Simulation summary

According to DFT (PBEsol), Ta₃Co₈Al (C2/m) has a density of electronic states g(E) within roughly 0.4 eV on either side of the Fermi level of 0.676 states/eV per atom. According to DFT-LDA, a Bi atom occupying a Se lattice site (next to 3 Sn) in SnPtSe₄ (P3̄m1) (sublattice concentration 1/16) has a density of electronic states g(E) within roughly 0.4 eV on either side of the Fermi level of 0.307 states/eV per atom. According to DFT-LDA, a Se atom occupying an O lattice site (next to 2 Nb and 1 W) in Nb₂WVO₈ (P2/m) (sublattice concentration 1/16) has a density of electronic states g(E) within roughly 0.4 eV on either side of the Fermi level of 0.535 states/eV per atom, a spin polarization ratio near the Fermi energy of 26.61 %, a total spin moment ms of the cell of 3.591 μB and a highest spin moment of any atom of 1.110 μB. At the r2SCAN meta-GGA level, a nanosheet of Ca₂CuO₂Br₂ (remark: doubtful) shows a density of electronic states g(E) within roughly 0.4 eV on either side of the Fermi level of 0.113 states/eV per atom. At the DFT-LDA level, an I atom occupying a Se lattice site (site 6 of 7) in Ta₂W₂Se₇Te (P1) (sublattice concentration 1/14) shows a density of electronic states g(E) within roughly 0.4 eV on either side of the Fermi level of 0.383 states/eV per atom. At the DFT (PBEsol) level, a Mn atom occupying a Fe lattice site in L21 Co₂FeSi (sublattice concentration 1/8) (remark: doubtful) shows a density of electronic states g(E) within roughly 0.4 eV on either side of the Fermi level of 0.724 states/eV per atom and a spin polarization ratio near the Fermi energy of -42.51 %. According to DFT (PBE), a neutral missing Al atom in FeSi-type PtAl (supercell size: 32 atoms) (remark: doubtful) has a density of electronic states g(E) within roughly 0.4 eV on either side of the Fermi level of 0.335 states/eV per atom. According to DFT (PBE), a W atom occupying a Hf lattice site in HfZr₃CN₃ (Pmmm) (sublattice concentration 1/4) has a density of electronic states g(E) within roughly 0.4 eV on either side of the Fermi level of 0.284 states/eV per atom.